hydroxylated monoclinic HfO2(-111), with 2.3 terminal OH and 2.3 bridging OH per nm², band of the O-H stretch of hydrogen-bonded OH bonded to two Hf (one mode per cell) at the reacting site before the step O-H* + InMe3 → O-InMe2* + CH4, 1.3 nm² cell | DFT-PBEsol (remark: not checked against measurements) | infrared intensity (per cell, field normal to the surface) 47 km/mol
SiO2(101) (α-cristobalite, 4.9 single silanols/nm²), band of the antisymmetric Si-O stretch of O bonded to two Si (one mode per cell) at the reacting site after the step Si-O-H* + HfCl4 → Si-O-HfCl3* + HCl (earlier: SiCl4 binds at O-H and loses Cl as HCl, then H2O replaces the grafted group's Cl with OH, releasing HCl (three times)), slab model with a cell area of 1.6 nm² | rev-vdW-DF2 (remark: the product may have lower forms) | mean length of the stretching bonds 1.618 Å
monoclinic zirconium(IV) oxide (P21/c, monoclinic), tantalum–yttrium complex (Ta(Zr)–Y(Zr)), ground-state configuration in each charge state | HSEsol (remark: the supercell may bias an open shell's anisotropy; not checked against measurements) | lowest principal value of the elastic dipole (positive if it expands the crystal) (charge +1, Fermi level at the valence band top) 0.4 eV | middle principal value of the elastic dipole (positive if it expands the crystal) (charge +1, Fermi level at the valence band top) 2.2 eV | highest principal value of the elastic dipole (positive if it expands the crystal) (charge +1, Fermi level at the valence band top) 3.9 eV
molybdenum (Mo) (Im-3m, cubic), substitutional-interstitial W-H pair (W on the Mo site), separated by 3.62 Å, 1 host atom adjacent to both, 4 Mo around H, 108-site supercell | DFT (r2SCAN) | change in the relaxation volume on pairing 0.0 Å³ | largest displacement of a host atom 0.08 Å | Bader charge of W -0.17 e | shortest W-Mo distance 2.72 Å | displacement of W off the lattice site 0.00 Å | Bader charge of H -0.53 e
4H-carborundum (P63mc, hexagonal), arsenic–chlorine complex (As(Si)–Cl(C)), 4H polytype, charge -1, spin 1/2, on the hexagonal site of C and the hexagonal site of Si, about C1 symmetry, nucleus: C with 4 Si at 1.87 to 1.89 Å, 4.41 Å from the atom with the most spin | r²SCAN on HSE06 geometries | net spin on the atom (in its Voronoi cell) 0.014 electrons
iridium monosilicide (IrSi) (Pnma, orthorhombic), interstitial bromine (Br(i)), Br on the Si site with the host atom pushed off it, p(HBr) = p(H2) = 1 bar, assuming no compound formation | RPBE on rescaled r²SCAN geometries (remark: not checked against measurements; the lowest interstitial has a host atom off its site, which may take a high barrier to reach; the small cell strains the interstitial, raising its energy) | log10 of the solubility in Br atoms per host atom (100 °C) -89.6 | log10 of the solubility in Br atoms per host atom (400 °C) -51.9 | log10 of the solubility in Br atoms per host atom (800 °C) -34.2
interstitial O near the a-SiO2/a-InGaZnO4 interface, 5.7 Å into the amorphous InGaZnO4 from interface 1, bonded to 1 In + 1 O + 1 Zn at charge +2, bonded to 2 Ga + 1 In + 1 Zn at charge -2, Fermi level at the VBM of amorphous InGaZnO4, against O2 molecules | hybrid DFT (HSE06) (remark: one site in one model; not converged with the cell's size; an unsure charge correction; its depth differs with its charge; not checked against measurements) | formation energy (charge +2) -1.36 eV
reaction Rh(cod)(Cp)* → Rh(cod)* + (Cp)* on Rh(211) precovered with 7.9 NH per nm², 1.78 nm² cell, cod: 1,5-cyclooctadiene | harmonic transition-state theory on RPBE//rev-vdW-DF2 (remark: may be too fast, as any rise to the separated fragments isn't counted) | log10 of the reaction probability per collision from the gas (300 °C, if the layer doesn't block it) -41.6
P on Cu's site in amorphous Cu50Zr50, mean over sites | DFT (r2SCAN) (remark: a learned potential made the glass) | Bader charge of P -1.82 e | Bader volume of P 21.3 Å³ | magnetic moment of P 0 μB | distance from P to its nearest atom 2.49 Å
amorphous indium gallium zinc oxide with an atomic ratio of In:Ga:Zn = 2:3:1, O atom (bonded to 2 In, 1 Ga and 1 Zn; 3.36 Å from the defect) at interstitial H (charge -1; as a hydroxyl; nearest metals In at 2.6 Å, Ga at 2.6 Å, In at 2.7 Å, Ga at 2.8 Å and In at 2.8 Å) | DFT (r2SCAN) (remark: such values missed their lab check; a learned potential made the glass; metals trap two of the electrons, and in HSE06 such forms are almost never as stable as charge +1; includes a lasting rearrangement of the glass) | quadrupole coupling C_Q of ¹⁷O -4.84 MHz | field-gradient asymmetry η 0.56
amorphous In-Zn oxide (In:Zn = 1:2), O atom (bonded to 2 In and 2 Zn; 3.70 Å from the defect) at interstitial H (charge -1; as H on metal; nearest metals Zn at 1.6 Å, In at 1.9 Å, Zn at 2.1 Å, Zn at 2.6 Å and Zn at 3.2 Å) | DFT (r2SCAN) (remark: such values missed their lab check; a learned potential made the glass; usually not the lowest form at this charge) | quadrupole coupling C_Q of ¹⁷O 2.59 MHz | field-gradient asymmetry η 0.47
CH3C(ads) on Ir(100), periodic surface cell of 1.19 square nanometres | RPBE//rev-vdW-DF2 (remark: the surface itself rearranges; a forced packing, past saturation) | mean formation energy per adsorbate (13.4 per nm², against CH4(g) and H2(g)) 3.61 eV